PBEsol ΔSCF on r2SCAN+rVV10 geometries gives a Cl atom (bonded to Mo, and to Ir of the surface; Cl-Mo 2.82 Å, Cl-surface Ir 2.36 Å) of intact adsorbed MoOCl4 on Ir(111) (clean surface) (θ = 0.98 nm⁻²) (remark: not checked against measurements; partly dissociated, with a bond stretched by over 18%; at best metastable, as a reacted form is lower) a ΔBE(Cl 2p3/2) vs. Cl bonded to Mo in MoOCl₄(g) (adsorbate-free surface work function Φ added) of -2.46 eV. ωB97M-V/SMD//B3LYP-D4 predicts that the aqueous cleavage of the Ge-O bond of Ge(OH)3-OGe(OH)3 (a cluster model of GeO2) by water (3 further explicit waters, in pure water, associative path) (remark: this method missed its lab check) has an electronic energy of INT3 (adduct) relative to the separated reactants of -37.9 kJ/mol, an E_el(TS4, Ge–O cleavage) − E_el(separated reactants) of -28.6 kJ/mol and an electronic energy ΔE of the product complex referenced to the free reactants of -52.5 kJ/mol. rev-vdW-DF2//r2SCAN+rVV10 predicts that SiH3(NMe2) adsorbed on Si(100)-(2×1), with one H on each dimer atom (coverage 0.85 per nm², intact) (remark: not checked against measurements) has a ΔE_ads (negative means binding) of -0.36 eV. optB88-vdW//rev-vdW-DF2 predicts that SiH2I adsorbed on Ru/Si-terminated CsCl-type RuSi(110) precovered with 6.2 CO per nm² (0.97 nm² of surface per periodic cell) (remark: the same calculation in rev-vdW-DF2 missed its lab check on clean surfaces) has a formation energy referenced to gas-phase SiH₄, HI and H₂ of -1.83 eV and a ΔΔE_ads vs. clean surface (positive = weaker binding) of 0.44 eV. HSE06 hybrid DFT predicts that monoclinic ZrO₂ (P21/c) containing Mo substituents at 12.5% of cation sites, with charge neutrality kept by cation vacancies at 6.25% of cation sites (relaxed lattice parameters and positions (zero stress), one Zr₂₆Mo₄O₆₄ SQS, no configurational averaging) (remark: not checked against measurements) has a computed band gap E_g (counting any defect levels) of 3.63 eV. ωB97X-D3(BJ) gives gaseous SiF(OMe)2 (name: fluorodimethoxosilicon) an internuclear separation R(Si–F) of 1.604 Å, a center–ligand internuclear distance R(Si–O) of 1.628 Å, a smallest F–Si–O bond angle of 106 degrees, a max. bond angle F-Si-O of 110 degrees and an O–Si–O interatomic angle of 108 degrees. rev-vdW-DF2 gives an ordered monolayer of the sulfonic acid C4H10O3S (R-SO3H → RSO3* + ½ H2, R = butyl) on unmodified ruthenium (0001) (3.17 molecules per square nanometre, with 1 in the computational cell) (remark: this kind of calculation missed its lab check) a film thickness from the topmost atom of the uncoated substrate to the topmost atom of the monolayer, ignoring hydrogen of 5.4 Å. r2SCAN-D4//ωB97X-D3(BJ) predicts that the dissociative (e,2e) ionization of gas-phase Mo(CO)(NO) to CO⁺ and neutral Mo(NO) (remark: not checked against measurements; a ground state's spin is unsure) has a thermochemical threshold E_th(0 K) of 15.28 eV. HSE06 hybrid DFT gives a Si atom (bonded to 3 O at 1.61 to 1.64 Å and 1 Si at 2.40 Å; 1.2 Å from the defect's centre; 3.3 Å into the amorphous SiO2 from the interface) at an O vacancy (charge 0; 2.7 Å into the amorphous SiO2 from the interface) in a stack of structural model 3 of SiO₂ on (001)-oriented Si (remark: one small model of the interface) a ground-state Si partial charge from intrinsic atomic orbitals of 1.40 e. LAK on r2SCAN geometries gives an O atom (bonded to 1 In and 2 Ga at 1.80 to 2.09 Å) in amorphous phase of In-Ga-Zn-O with 1:2:1 cation stoichiometry (no defects, quench #4) (remark: such values missed their lab check; a learned potential made the glass) a nuclear quadrupole coupling constant C_Q of ¹⁷O of 6.27 MHz. r2SCAN+rVV10 on rescaled PBEsol geometries gives the step along [011] on the Al-terminated (100) surface of NiAl (Pm3̄m, cubic) (unreconstructed, one layer high, from the vicinal (2 -1 1) surface with terraces 4.0 Å wide, third lowest-energy edge termination in PBEsol at midway chemical potentials, whose least coordinated atom is Al with 4 neighbours, with 1 more Al atom per period than the crystal and its terraces would have) (remark: this method missed its lab check) an E_step per period (μ halfway between the pure-element limits) of 1444 meV, a step energy per unit length at chemical potentials midway between the pure-element limits of 357.4 meV/Å, a nickel-rich step-edge formation energy per repeat (μ_Ni at its pure-element value) of 2133 meV and an aluminum-rich step-edge formation energy per repeat (μ_Al at its pure-element value) of 755 meV. GGA-PBEsol gives the band of the O-H stretch of OH bonded to Si (2 modes per cell) at the reacting site before the step O-H* + Hf(NEtMe)4 → O-Hf(NEtMe)3* + HNEtMe on hydroxylated (101) face of α-cristobalite SiO₂ with 4.9 OH nm⁻² present as single silanols (cell covering 1.6 square nanometres) (remark: such values missed their lab check in r2SCAN+rVV10) an intensity-weighted ⟨ν̃_harm⟩ of 3588 cm-1. PBE0-D3(BJ)/SMD//B3LYP-D4 with 12 explicit outer waters gives the aqueous equilibrium [Cu(H2O)4]⁺ + CN⁻ ⇌ [Cu(CN)(H2O)3] + H2O (ligand, in any protonation state: cyanide) (remark: the same calculation in ωB97M-V/SMD missed its lab check; the method's mean absolute error on like measurements is 2.2 log units) a log10 of the complex formation constant at 25 °C of 14.3. DD-r2SCAN predicts that the Ti(Ge) defect in argutite (GeO₂) (spin magnetic moments of 0 and 1 μB in charge states 0 and -1, respectively) (remark: such values missed their lab check) has a classical (Franck-Condon) emission energy for radiative electron capture at charge 0 of 0.10 eV, a vertical photoionization energy for electron emission from charge state -1 of 1.92 eV, a vertical emission energy for radiative capture of a hole by the defect in charge state -1 of 3.08 eV and a vertical optical ionization energy, hole to the valence band, initial charge state 0 of 4.90 eV. transition-state theory on HSE06-D3(BJ)//r2SCAN+rVV10 predicts that the etch step (*Ge)SiCl3 → *GeCl + SiCl2(g) (SiCl2 leaving; once the site has reacted with 2 Cl2) on Cl-covered Si₀.₅Ge₀.₅(100) surface (2×1, 1 Cl on each dimer atom) (at the Si that starts bonded to Cl at 2.07, Cl at 2.07, Cl at 2.08, Cl at 2.69 and Ge at 2.55 Å, whose 2.07 Å bond breaks, whose 2.55 Å bond breaks, 1.22 nm² cell) (remark: r2SCAN+rVV10 missed its lab check on barriers; includes the strain of a crowded layer; one random arrangement of the alloy) has a lg(k/s⁻¹) for surmounting the energy barrier at 25 °C of -6.3, a lg(k/s⁻¹) for surmounting the energy barrier at 250 °C of 2.1 and a lg(k/s⁻¹) for surmounting the energy barrier at 600 °C of 6.6. HSE06 hybrid DFT predicts that O vacancy with 2 added H atoms near the amorphous Al₂O₃/amorphous InGaZnO₄ interface (0.6 Å from interface 1 on the amorphous Al₂O₃ side) (remark: one site in one model; the passivant doesn't stay bonded at the defect) has a net magnetic moment (spin only) in charge state +4 of 0.00 μB.